First-principles data

Q: What does r²SCAN+rVV10 give for Cu₃Al(021) (Pmmn) covered by Nb₄N₅(100) (I4/m)?
A: The work of separation per unit area is 2.00 J m⁻², the closest atomic contact across the interface is 1.91 Å and the work function of Nb₄N₅ minus that of Cu₃Al is -1.52 eV.

Q: What does r²SCAN+rVV10 with HSE06 band edges give for FeNi₃(110) (Pm3̄m) on a BaSnO₃(110) (Pm3̄m) substrate (remark: this method failed a lab check: a barrier's change between two metals on one substrate)?
A: The n-type barrier height is -0.49 eV and the p-type barrier height is 3.07 eV.

Q: What does r²SCAN with HSE06 band edges give for crystalline Ta3HfN4 on amorphous HfSiO4 with 2 O/nm² between them (remark: a learned potential made the glass; doubtful)?
A: The p-type barrier height is 3.032 eV.

Q: What does r²SCAN+rVV10 with HSE06 band edges give for F-43m BeSe(110) on P-4m2 AlInAs2(100) [zincblende (110)]?
A: The barrier height for holes going from BeSe to AlInAs₂ is -1.09 eV and the barrier height for electrons going from AlInAs₂ to BeSe is 0.84 eV.

Task: estimate the r²SCAN+rVV10 result for Ba₂ZnO₃(001) (C2/c) covered by SrCN₂(011̄2) (R3̄m).
Answer: work of separation per unit area 0.83 J m⁻², closest atomic contact across the interface 2.40 Å and interfacial dipole energy 0.48 eV

Task: estimate the r²SCAN+rVV10 with HSE06 band edges result for the SrAgP(101̄0) (P6₃/mmc)/SnO(001) (P4/nmm) heterojunction.
Answer: barrier height for holes going from SrAgP to SnO 0.41 eV and barrier height for electrons going from SnO to SrAgP 1.11 eV

Q: What does r2SCAN give for Si₀.₆Zr₀.₄O₁.₄₅N₀.₃₆ on GaN (remark: a learned potential made the glass)?
A: The insulator density is 3.478 g/cm3 and the insulator's high-frequency relative permittivity ε∞ is 3.313.

Q: What does r²SCAN+rVV10 with HSE06 band edges give for PtSb(101̄0) (P6₃/mmc) on a Bi₂Se₃O₁₀(110) (C2/c) substrate (remark: this method failed a lab check: a barrier's change between two metals on one substrate)?
A: The p-type barrier height is 3.57 eV.

Q: What does r2SCAN give for Ti₅Ge₃ deposited on β-Ga₂O₃(001)?
A: The interface energy E_int is -1.58 J m⁻².

Task: estimate the r²SCAN+rVV10 result for Ag(100) (Fm3̄m) covered by BeO(112̄0) (P6₃mc) (remark: an idealized interface; this method failed its lab check).
Answer: inverse interface capacitance with both electronic and lattice screening 2.1 m²/F and static EOT adder with relaxed ions 0.7 Å

Q: What does HSE06 give for the Si₃Ge(112) (P4̄m2) [diamond structure (110)]/GaAs(110) (F4̄3m) heterojunction (remark: not checked against measurements)?
A: The barrier height for holes going from Si₃Ge to GaAs is 0.03 eV and the barrier height for electrons going from GaAs to Si₃Ge is -0.46 eV.

Task: estimate the r²SCAN+rVV10 with HSE06 band edges result for the BaTiO₃(100) (P4mm)/HgCdTe₂(001) (P4̄m2) [zincblende (100)] heterojunction.
Answer: barrier height for holes going from BaTiO₃ to HgCdTe₂ -2.40 eV and barrier height for electrons going from HgCdTe₂ to BaTiO₃ 0.46 eV